DFT results

orthorhombic VCaO3 (No. 62); PBEsol; magnetic moment: 0.1 μ_B/atom
Fe2BaSi (No. 194); r2SCAN; magnetic moment: 1.1 μ_B/atom
Ni3Fe8Mn (No. 47), P = 2.5 GPa; HSE03; magnetic moment: 2.5 μ_B/atom
MoPt3 (Pm-3m), +1.5% biaxial strain in the (001) plane; AM05; magnetic moment: 0.4 μ_B/atom